| formula | space group | case | functional | average binding energy of interstitial Na [eV per atom] | average Na insertion potential vs. Na metal [V] | relative volume change on filling with sodium [%] | number of Na atoms inserted per formula unit | energy above competing phases after full Na insertion [meV/atom] |
|---|---|---|---|---|---|---|---|---|
| monoclinic K3Ni2P2 | No. 12 | element: Na | r2SCAN+rVV10 | -0.16 | -0.16 | 79.4 | 2 | 79 |